Within PBEsol+DMFT, MnNi₂Zn (R-3m, #166) (in the MnIr₂Zn lattice) is found to have a max. long-lived d moment (PM state) of 3.722 μ_B and a largest unscreened (instantaneous) d-shell local moment of 3.831 μ_B.
AgCl₅Na₄ (Immm, #71) was studied in HSE06, where its θ_D from elastic constants equals 259.4 K.